Calculations on Co₄NiSi₁₀ (R3̄m) (applied [11̄00]–[0001] shear of +4.5%) with GFN1-xTB (tight binding) yield an energy difference ΔE with respect to the unstrained lattice of 3.106 meV atom⁻¹ and a shear stress σs of 1.648 GPa. Calculations on HfTiS₄ (P3̄m1) (+1% isotropic strain within the (0001) plane) with rev-vdW-DF2 yield an energy difference ΔE with respect to the unstrained lattice of 1.961 meV atom⁻¹ and a mean biaxial stress (tension positive) of 1.662 GPa. Calculations on SnSi₃CGe₃ (Cm) (uniaxial strain ε = +0.75% along [010]) with GFN1-xTB (tight binding) yield an energy difference ΔE with respect to the unstrained lattice of 0.248 meV atom⁻¹ and a uniaxial normal stress (compression negative) of 0.668 GPa. Calculations on cristobalite-type BAsO4 (I-4) (+2% biaxial strain in the (110) plane) with PET-MAD-S 1.6+D3(BJ) (machine-learned potential) yield an energy difference ΔE with respect to the unstrained lattice of 3.831 meV atom⁻¹ and a mean biaxial stress (tension positive) of 2.676 GPa. Calculations on CdPb3Te4 (Pm-3m) (+2.4% biaxial strain in the (001) plane) with GFN1-xTB (tight binding) yield an energy difference ΔE with respect to the unstrained lattice of 25.11 meV atom⁻¹ and a mean biaxial stress (tension positive) of 5.176 GPa. With MACE-MPA-0 (machine-learned potential), we obtain for ScMnCo (Amm2) (-2% isotropic strain within the (100) plane) an energy difference ΔE with respect to the unstrained lattice of 9.620 meV atom⁻¹ and a mean biaxial stress (tension positive) of -5.798 GPa. With SevenNet-0 (machine-learned potential), we obtain for Li₂ZrTeO₆ (R3) (+1.6% isotropic strain within the (0001) plane) an energy difference ΔE with respect to the unstrained lattice of 3.590 meV atom⁻¹ and a mean biaxial stress (tension positive) of 3.149 GPa. Calculations on Ag₈Cu₇Al (P3m1) (ε = +1.5% along [112̄0], all other strain components zero) with DFT (PBE) yield an energy difference ΔE with respect to the unstrained lattice of 1.183 meV atom⁻¹ and a uniaxial normal stress (compression negative) of 1.929 GPa. With DFT (PBEsol), we obtain for an ultrathin sheet of SnHgSeTe (strained +0.75% along both in-plane axes) an energy difference ΔE with respect to the unstrained lattice of 0.222 meV atom⁻¹ and an average in-plane stress (tensile positive) of 0.301 N/m. With GFN1-xTB (tight binding), we obtain for TiO2 (P6222) (-2% biaxial strain in the (10-10) plane) an energy difference ΔE with respect to the unstrained lattice of 3.481 meV atom⁻¹ and a mean biaxial stress (tension positive) of -1.632 GPa. With DFT (PBEsol), we obtain for TaNb₂VO₁₀ (Pm) (-2.25% isotropic strain within the (001) plane) an energy difference ΔE with respect to the unstrained lattice of 11.98 meV atom⁻¹ and a mean biaxial stress (tension positive) of -6.413 GPa. Calculations on beta-disodium disulfide (+3% isotropic strain within the (0001) plane) with DFT (PBEsol) yield an energy difference ΔE with respect to the unstrained lattice of 8.425 meV atom⁻¹ and a mean biaxial stress (tension positive) of 1.966 GPa. With DFT (PBEsol), we obtain for tistarite (dititanium trioxide) (+0.5% isotropic strain within the (101̄0) plane) an energy difference ΔE with respect to the unstrained lattice of 0.547 meV atom⁻¹ and a mean biaxial stress (tension positive) of 1.716 GPa. With PET-OMat-S+D3(BJ) (machine-learned potential), we obtain for Bi₅SbSe₂Te₇ (P3m1) (+0.5% isotropic strain within the (0001) plane) an energy difference ΔE with respect to the unstrained lattice of 0.262 meV atom⁻¹ and a mean biaxial stress (tension positive) of 0.253 GPa. With PET-OMAD-S (machine-learned potential), we obtain for zinc indium selenide (ZnIn₂Se₄) (I4̄) (-2% isotropic strain within the (001) plane) an energy difference ΔE with respect to the unstrained lattice of 3.348 meV atom⁻¹ and a mean biaxial stress (tension positive) of -1.050 GPa. With GFN1-xTB (tight binding), we obtain for InGaN2 (P3m1) (-3% uniaxial strain along [1-100]) an energy difference ΔE with respect to the unstrained lattice of 4.452 meV atom⁻¹ and a uniaxial normal stress (compression negative) of -3.185 GPa. Calculations on NbTi3O8 (C2/m) (+1.2% biaxial strain in the (001) plane) with PET-OMat-S (machine-learned potential) yield an energy difference ΔE with respect to the unstrained lattice of 2.680 meV atom⁻¹ and a mean biaxial stress (tension positive) of 3.268 GPa. With DFT (PBEsol), we obtain for ZnSc₂O₄ (Fd3̄m) (-1% isotropic strain within the (001) plane) an energy difference ΔE with respect to the unstrained lattice of 1.763 meV atom⁻¹ and a mean biaxial stress (tension positive) of -2.457 GPa. Calculations on Pb₃Ge₂Te₅ (R3̄m) (ε_biax = +2% in the (101̄0) plane, all other strains zero) with PET-OMat-S (machine-learned potential) yield an energy difference ΔE with respect to the unstrained lattice of 7.433 meV atom⁻¹ and a mean biaxial stress (tension positive) of 1.742 GPa. Calculations on MnFeNi (Imm2) (+1.2% biaxial strain in the (001) plane) with MACE-MPA-0 (machine-learned potential) yield an energy difference ΔE with respect to the unstrained lattice of 2.852 meV atom⁻¹ and a mean biaxial stress (tension positive) of 3.323 GPa. Calculations on Ti4C3N (R-3m) (-3% biaxial strain in the (0001) plane, other dimensions held) with GFN1-xTB (tight binding) yield an energy difference ΔE with respect to the unstrained lattice of 34.95 meV atom⁻¹ and a mean biaxial stress (tension positive) of -21.02 GPa. With MACE-MPA-0 (machine-learned potential), we obtain for ThReB4 (Cmmm) (+2% biaxial strain in the (001) plane, other dimensions held) an energy difference ΔE with respect to the unstrained lattice of 17.08 meV atom⁻¹ and a mean biaxial stress (tension positive) of 11.67 GPa. With MACE-MPA-0 (machine-learned potential), we obtain for Ba₂TiSi₂O₈ (P4bm) (+4.5% isotropic strain within the (001) plane) an energy difference ΔE with respect to the unstrained lattice of 40.00 meV atom⁻¹ and a mean biaxial stress (tension positive) of 9.092 GPa. With SevenNet-l3i5 (machine-learned potential), we obtain for K₃Ta₂NbO₉ (P4/mmm) (applied [100]–[001] shear of +6.75%) an energy difference ΔE with respect to the unstrained lattice of 15.90 meV atom⁻¹ and a shear stress σs of 5.770 GPa. Calculations on HfTi₃O₈ (C2/m) (uniaxial strain ε = -0.75% along [001]) with PET-OMat-S+D3(BJ) (machine-learned potential) yield an energy difference ΔE with respect to the unstrained lattice of 0.255 meV atom⁻¹ and a uniaxial normal stress (compression negative) of -0.972 GPa. With PET-MAD-S 1.6 (machine-learned potential), we obtain for TaSnS2 (P63/mmc) (+1% biaxial strain in the (0001) plane) an energy difference ΔE with respect to the unstrained lattice of 2.508 meV atom⁻¹ and a mean biaxial stress (tension positive) of 1.858 GPa. With DFT (PBEsol), we obtain for InAl5Sb6 (C222) (+3.6% uniaxial strain along [100], other dimensions held) (remark: doubtful) an energy difference ΔE with respect to the unstrained lattice of 9.095 meV atom⁻¹. Calculations on lead titanium oxide (PbTiO₃) (Amm2) (-3% isotropic strain within the (100) plane) with DFT (PBE) yield an energy difference ΔE with respect to the unstrained lattice of 9.545 meV atom⁻¹ and a mean biaxial stress (tension positive) of -4.307 GPa. With PET-OMAD-S (machine-learned potential), we obtain for β-caesium chloride (uniaxial strain ε = +1% along [110]) an energy difference ΔE with respect to the unstrained lattice of 0.138 meV atom⁻¹ and a uniaxial normal stress (compression negative) of 0.116 GPa. Calculations on Cd₄MnS₅ (R3m) (-3% isotropic strain within the (0001) plane) with PET-OMat-S (machine-learned potential) yield an energy difference ΔE with respect to the unstrained lattice of 13.60 meV atom⁻¹ and a mean biaxial stress (tension positive) of -2.902 GPa. With r2SCAN+rVV10, we obtain for bismuth tellurium chloride (BiTeCl) (P6₃mc) (+2% isotropic strain within the (0001) plane) an energy difference ΔE with respect to the unstrained lattice of 4.355 meV atom⁻¹ and a mean biaxial stress (tension positive) of 1.067 GPa. With PBE+D3(BJ), we obtain for an ultrathin sheet of Sb₂SSeI₂ (strained +1.5% along both in-plane axes) an energy difference ΔE with respect to the unstrained lattice of 1.209 meV atom⁻¹ and an average in-plane stress (tensile positive) of 0.431 N/m.